monoclinic GeHfO<sub>8</sub>TiZr (Pm, #6) was studied in SCAN, where its calculated band gap equals 3.89 eV. Experiment gives the (110) surface of GaP (F-43m) a surface energy of 1.9 J/m² (zinc-blende, (110) face). The (110) surface of gallium(III) phosphide (7.7 Å thin film) was studied in PET-OMat-S (machine-learned potential), where its surface energy σ equals 0.74 J/m2. Within MACE-MPA-0 (machine-learned potential), tetragonal As<sub>2</sub>FeKNi (I-4m2, #119) is found to have a ΔH<sub>f</sub> of -0.35 eV per atom. Within GGA-PBE, the (010) surface of monoclinic C<sub>2</sub>GeSi<sub>2</sub>Sn (Cm, #8) (3.5 Å thin film) is found to have an average nearest-neighbor distance ⟨d<sub>NN</sub>⟩ of 1.937 Å, a geometric slab thickness excluding atomic radii of 3.733 Å and a smallest interatomic separation of 1.773 Å. Within GGA-PBE, the neutral point defect V<sub>K</sub> in orthorhombic potassium niobium oxide (30-site supercell, all Δμ = 0 relative to the elemental phases) (remark: doubtful: it includes the strain energy of another functional's geometry) is found to have a defect formation energy of 4.24 eV. Within r²SCAN, Te substituting for Cl in Na3OCl (Pm-3m) (1 in 8) is found to have a ΔE<sub>sub</sub> of 2.95 eV. Within SCAN, the point defect In<sub>Ge</sub> in rhombohedral perovskite caesium germanium bromide (1 of 7 replaced) (remark: doubtful: it includes the strain energy of another functional's geometry) is found to have a ΔE<sub>sub</sub> of -0.34 eV. The (0001) surface of hexagonal MoPb<sub>2</sub> (P6<sub>2</sub>22, #180) (10.1 Å thin film) was studied in LDA (remark: doubtful: it includes the strain energy of another functional's geometry), where its surface energy σ equals 0.27 J/m2. Within revTPSS, SrPbZrRuO6 (I-4) (remark: doubtful: it includes the strain energy of another functional's geometry) is found to have a mixing energy relative to Sr<sub>2</sub>ZrRuO<sub>6</sub> and Pb<sub>2</sub>ZrRuO<sub>6</sub> in the I4/m structure of -1.934 meV/atom. Na4SiGeS6 (Cm) was studied in GGA-PBE, where its hole effective mass (harmonic mean over directions) equals 1.589 m_0. In experiments on SrO (Fm-3m), a = 5.14 Å (rock salt, 298 K). B1 strontia was studied in GGA-PBE, where its unit-cell edge length a equals 5.195 Å. Within LDA, the (010) surface of orthorhombic cadmium orthosilicate (Pbam, #55) (9.7 Å thin film) is found to have a calculated band gap of 0.78 eV. The point defect Ta<sub>Ti</sub> in rhombohedral C<sub>2</sub>CrTi (R-3m, #166) (1 of 7 replaced) was studied in GGA-PBEsol, where its N(E) within ~0.4 eV of E<sub>F</sub> equals 0.526 states/eV per atom. The (100) surface of monoclinic Hf<sub>5</sub>N<sub>6</sub>Zr (C2/m, #12) (20.3 Å thin film) was studied in rev-vdW-DF2, where its N(E) within ~0.2 eV of E<sub>F</sub> equals 0.311 states/eV per atom. Fe2Co2Ni (C2/m) was studied in PET-OMat-S (machine-learned potential) (remark: without LO-TO splitting), where its highest-frequency Γ mode without LO–TO splitting equals 281 cm⁻¹. Measurements on undoped SbNbO4 (Pna21) find a band gap of 3.1 eV (powder). A neutral Nb interstitial in SbNbO4 (Pna21) (48-atom cell) was studied in HSE06@PBE (remark: doubtful), where its calculated largest spacing between adjacent energy levels near the Fermi level equals 1.091 eV. A sheet of MnSSe (P2/m) (2 layers) was studied in rev-vdW-DF2, where its work function equals 5.53 eV. Within PBE+D3(BJ), the point defect Fe<sub>Al</sub> (site 2 of 4) in trigonal Al<sub>4</sub>SSe<sub>3</sub> (P3m1, #156) (1 of 16 replaced) is found to have a unit-cell edge length a of 3.702 Å, a unit-cell edge length c of 15.81 Å, an average distance from the dopant site to its 4 nearest neighbors of 2.387 Å and a relative change in volume per atom of -1.225 %. Within GGA-PBE, orthorhombic PZT 50/50 (Pmm2, #25) (remark: doubtful) is found to have a unit-cell edge length c of 4.450 Å. Within GGA-PBE, the (010) surface of pyrite-type palladium diselenide (12.5 Å thin film) is found to have a N(E) within ~0.2 eV of E<sub>F</sub> of 0.470 states/eV per atom. The (010) surface of In2GaAlSb4 (Cm) (4.5 Å film) was studied in PW91 (remark: doubtful: it includes the strain energy of another functional's geometry), where its surface energy σ equals 0.37 J/m2. The neutral point defect V<sub>In</sub> (site 2 of 2) in a sheet of GaInTe<sub>2</sub> (cell size N<sub>atoms</sub> = 36) was studied in GGA-PBEsol, where its cell spin magnetic moment equals 1 μ_B and its highest spin moment of any atom equals 0.143 μ_B. HfZrCN (R3m) was studied in GGA-PBEsol, where its N(E) within ~0.4 eV of E<sub>F</sub> equals 0.241 states/eV per atom. The point defect Ti<sub>V</sub> in trigonal N<sub>3</sub>Sc<sub>2</sub>V (P-3m1, #164) (1 of 4 replaced) was studied in LDA, where its ΔE<sub>sub</sub> equals -1.44 eV. A sheet of monoclinic NbS<sub>2</sub>Se<sub>2</sub>W (Cm, #8) (1L) was studied in LDA, where its calculated band gap equals 0.00 eV. The (100) surface of Ga2AlSb3 (Imm2) (8.8 Å film) was studied in MACE-MPA-0 (machine-learned potential), where its surface energy σ equals 0.46 J/m2. The point defect In<sub>Mg</sub> in rhombohedral Al<sub>2</sub>CdMgSc<sub>4</sub> (R-3m, #166) (1 of 4 replaced) was studied in r²SCAN, where its ΔE<sub>sub</sub> equals -0.75 eV. rhombohedral CdO<sub>6</sub>Sn<sub>2</sub>Zn (R3, #146) was studied in GGA-PBE, where its bulk modulus B equals 129 GPa. Within GGA-PBE, Zn4SSe2Te (P3m1) is found to have a unit-cell edge length a of 4.081 Å and a unit-cell edge length c of 13.40 Å. Within WC, the (010) surface of orthorhombic MoW (Cmmm, #65) (4.5 Å thin film) is found to have a work function of 4.81 eV. cubic niobium(IV) carbide (F-43m, #216) was studied in rev-vdW-DF2, where its N(E) within ~0.2 eV of E<sub>F</sub> equals 0.505 states/eV per atom and its average Fermi velocity equals 5.292 10⁵ m/s. Within GGA-PBE, monoclinic Ge<sub>3</sub>Si<sub>8</sub>Sn (Cm, #8) is found to have a mean bond length at the Ge site for 4-fold coordination of 2.453 Å.